DFT results

monoclinic HfO2, tungsten incorporated on the hafnium sublattice (WHf), charge -1, spin 3/2, about C1 symmetry, nucleus: W with 7 O at 2.03 to 2.72 Å, part of the defect and with the most spin by PBEsol on HSE06 geometries → Voronoi atomic spin population ρ 2.058 electrons